| compound | symmetry | system | method | remark | result |
|---|---|---|---|---|---|
| GeSiO4 | I41md | (110) surface, 8.6 Å film | LDA | doubtful: it includes the strain energy of another functional's geometry | specific surface energy 1.45 J/m^2 |
| Zn2SSe | R3m | (11-20) surface, 7.8 Å film | HSE06@PBE | - | calculated direct band gap 3.252 eV |
| WSTe | P-6m2 | neutral S vacancy, 24 atoms per supercell | PBE | - | calculated ε(lowest unoccupied) − ε(highest occupied) 0.000 eV |
| ordered Mg0.25Zn0.75O | Cm | (0 1 0) surface plane, film 6.6 angstroms in thickness | PBE | - | nearest-neighbor distance averaged over all atoms 1.927 angstrom; film thickness (nucleus to nucleus) 5.039 angstrom; shortest interatomic distance 1.885 angstrom |
| Bi2MnSe2Te2 | - | Zr-for-Bi substitution in a sheet, substituted fraction x = 1/8 | PBE | - | lattice parameter along the a axis 4.216 angstrom; height difference Δz between the highest and lowest atoms 10.61 angstrom; ⟨d⟩ from the doped site to its 3 NNs 2.646 angstrom; areal strain based on area per atom -0.796 % |
| cobalt manganese tungsten phosphide Co2MnWP2 | Pmn2_1 | - | PBEsol | doubtful: it includes the strain energy of another functional's geometry | ΔH_f -0.58 eV/atom |
| tantalum carbide Ta2C | - | film with its surfaces parallel to the (10-10) planes, thickness ≈ 8 Å | PBEsol | - | density of electronic states g(E) within roughly 0.2 eV on either side of the Fermi level 0.836 states/eV per atom |
| lutetium lanthanum telluride LuLaTe6 | Amm2 | 2D slab, 2 ML | PBE+D3(BJ) | - | nearest-neighbor distance averaged over all atoms 3.110 angstrom; height difference Δz between the highest and lowest atoms 21.98 angstrom; avg. interlayer spacing 12.78 angstrom |
| K4SeTe | R-3m | - | PBEsol | without LO-TO splitting | highest optical phonon frequency at Γ 127 1/cm |
| Al3In3P3Sb2As | Pmm2 | - | PBE+D3(BJ) | - | density of electronic states g(E) within roughly 0.4 eV on either side of the Fermi level 0.044 states/eV per atom |
| tantalum gallium carbide Ta2GaC | - | film with its surfaces parallel to the (10-10) planes, around 8 Å in thickness, indices relative to the ordered structure's axes, outermost Ga exchanged for In | PBEsol | - | density of electronic states g(E) within roughly 0.2 eV on either side of the Fermi level 0.565 states/eV per atom |
| hexagonal Ta5Si3 | P63/mcm | neutral Si vacancy, 32-atom cell | PBE | - | density of electronic states g(E) within roughly 0.4 eV on either side of the Fermi level 0.639 states/eV per atom |
| indium gallium aluminum nitride InGaAl4N6 | Pm | - | LDA | doubtful: it includes the strain energy of another functional's geometry | mixing enthalpy with respect to Pm GaAl2N3 and Pm InAl2N3 10.70 meV atom⁻¹ |
| Mg2SSe | R-3m | - | PBEsol | - | lattice parameter along the a axis 3.757 angstrom; lattice parameter c 18.41 angstrom; mass density 3.533 g/cm3; nearest-neighbor distance averaged over all atoms 2.640 angstrom; average bond length from S to its 6 closest atoms 2.622 angstrom |
| anatase HfO2 | I41/amd | neutral Hf vacancy, 30-atom cell | PBE | - | net spin magnetization integrated over the cell 4 Bohr magnetons; max. atomic spin moment m_s 0.528 Bohr magnetons |
| MgNa2SeS | I2_12_12_1 | - | PBEsol | - | G_H 11.34 GPa; Hill Young's modulus E_H 29.63 GPa; highest phonon frequency at q = 0 for the cell used in the calculation 320.4 1/cm; mixing enthalpy with respect to P-4m2 Na2MgSe2 and P-4m2 Na2MgS2 0.459 meV atom⁻¹; VRH Poisson's ratio 0.306; aggregate compressional wave velocity V_P 4.193 km/s |
| GeS2 | Ibam | neutral S-on-Ge antisite, biaxial ε_∥ = -2.4% on (001), 36 atoms/cell | rVV10 | - | mean outward NN displacement Δr around the defect 0.069 angstrom; largest displacement of a host atom 0.134 angstrom |
| tantalum tungsten nitride TaWN2 | Pmm2 | - | rSCAN | - | calculated band gap E_g 0.00 eV |
| ordered W0.5Mo0.5O3 | Amm2 | 2D slab, 1-layer | optB88-vdW | doubtful | work function 8.23 eV |
| ordered Sb2Se0.5Te2.5 | P-1 | Bi-for-Sb substitution (next to 2 Se and 4 Te), substituted fraction x = 1/12 | PBEsol | - | ΔE_sub -0.25 eV |
| Bh PtCo | - | (11-20) surface plane, film 8.0 angstroms in thickness | PBE | doubtful: it includes the strain energy of another functional's geometry | specific surface energy 2.38 J/m^2 |
| niobium bismuth antimonide Nb6BiSb | Pm-3 | In-for-Sb substitution, substituted fraction x = 1/4 | r2SCAN | - | ΔE_sub 1.26 eV |
| ordered Ge0.5Si2.5N4 | R-3m | neutral N vacancy (next to 4 Si), 28 atoms per supercell | PBE | doubtful: the moment doesn't fit the electron count, so bands are partly filled on this k-mesh | net spin magnetization integrated over the cell 0.618 Bohr magnetons; max. atomic spin moment m_s 0.058 Bohr magnetons |
| platinum sulfide PtS2 | P-3m1 | 2D slab, 4 ML | LDA | - | conduction band minimum below the vacuum level 5.20 eV |